YThCo2 in I41md by r2SCAN → crystallographic density D$_x$ 8.72 g cm⁻³, ΔE vs. competing phases 58 meV atom⁻¹, crystal binding energy relative to isolated atoms 4.96 eV atom⁻¹, total DOS at the Fermi energy 0.64 per eV per atom
La$_2$AlO$_4$ in #2 by r2SCAN → crystallographic density D$_x$ 5.35 g cm⁻³, ΔE vs. competing phases 88 meV atom⁻¹, crystal binding energy relative to isolated atoms 6.67 eV atom⁻¹
Te2Se2O3 in P1 by r²SCAN+rVV10 → crystallographic density D$_x$ 5.14 g cm⁻³, ΔE vs. competing phases 35 meV atom⁻¹, crystal binding energy relative to isolated atoms 3.40 eV atom⁻¹
Tl2CdSnTe4 in I-42m by r²SCAN+rVV10 → crystallographic density D$_x$ 7.28 g cm⁻³, ΔE vs. competing phases -16 meV atom⁻¹, crystal binding energy relative to isolated atoms 2.80 eV atom⁻¹
Li$_3$Al$_2$H$_4$ in #166, without spin polarization by r²SCAN+rVV10 → crystallographic density D$_x$ 1.51 g cm⁻³, crystal binding energy relative to isolated atoms 2.68 eV atom⁻¹, total DOS at the Fermi energy 0.074 per eV per atom
NiSe in #129 by r²SCAN+rVV10 → crystallographic density D$_x$ 6.42 g cm⁻³, ΔE vs. competing phases 95 meV atom⁻¹, crystal binding energy relative to isolated atoms 4.05 eV atom⁻¹, total DOS at the Fermi energy 0.57 per eV per atom; vs experiment: NiSe (phase not stated): density 7.2 g/cm³ (300 K), cohesive energy 728 kJ/mol (heats of formation)
Fe2ScSbS5 in P21 by r²SCAN+rVV10 → crystallographic density D$_x$ 3.99 g cm⁻³, ΔE vs. competing phases 239 meV atom⁻¹, crystal binding energy relative to isolated atoms 4.30 eV atom⁻¹
GeAs$_2$Se$_5$ in #4 by r²SCAN+rVV10 → crystallographic density D$_x$ 4.88 g cm⁻³, ΔE vs. competing phases 21 meV atom⁻¹, crystal binding energy relative to isolated atoms 3.14 eV atom⁻¹
RaBiO$_3$ in #148 by r2SCAN → crystallographic density D$_x$ 9.38 g cm⁻³, ΔE vs. competing phases -28 meV atom⁻¹, crystal binding energy relative to isolated atoms 4.39 eV atom⁻¹
W$_3$Ge$_2$ in #11 by r2SCAN → crystallographic density D$_x$ 12.31 g cm⁻³, ΔE vs. competing phases 98 meV atom⁻¹, crystal binding energy relative to isolated atoms 6.23 eV atom⁻¹, total DOS at the Fermi energy 0.29 per eV per atom
PtTiF$_7$ in #15 by r²SCAN+rVV10 → crystallographic density D$_x$ 5.14 g cm⁻³, ΔE vs. competing phases 42 meV atom⁻¹, crystal binding energy relative to isolated atoms 4.51 eV atom⁻¹
BaCu3NbO5 in P-1 by r2SCAN → crystallographic density D$_x$ 5.34 g cm⁻³, ΔE vs. competing phases 125 meV atom⁻¹, crystal binding energy relative to isolated atoms 5.29 eV atom⁻¹
Ba$_3$Zn$_3$N$_4$ in #2 by r2SCAN → crystallographic density D$_x$ 5.30 g cm⁻³, ΔE vs. competing phases 27 meV atom⁻¹, crystal binding energy relative to isolated atoms 3.49 eV atom⁻¹, total DOS at the Fermi energy 0.31 per eV per atom
Ti$_9$Rh$_7$Bi$_8$ in #216 by r²SCAN+rVV10 → crystallographic density D$_x$ 9.59 g cm⁻³, crystal binding energy relative to isolated atoms 4.87 eV atom⁻¹
Ca2ScAsS2 in I4/mmm by r2SCAN → crystallographic density D$_x$ 3.30 g cm⁻³, crystal binding energy relative to isolated atoms 4.93 eV atom⁻¹
Sr$_2$CuNiCoFeN$_4$ in #99 by r2SCAN → crystallographic density D$_x$ 5.62 g cm⁻³, ΔE vs. competing phases 68 meV atom⁻¹, crystal binding energy relative to isolated atoms 4.44 eV atom⁻¹, total DOS at the Fermi energy 0.32 per eV per atom